Compound & Method & Remark & E$_a$,app along the proposed path (gas-phase reactant as reference) [eV] \\
\hline
the reaction N2O* → N2* + O* on Mo(110) & rev-vdW-DF2 & this method missed its lab check; it probably has a faster way to split; no saddle, as the path falls straight to the products; a reactant or product has no intact minimum & -2.99 \\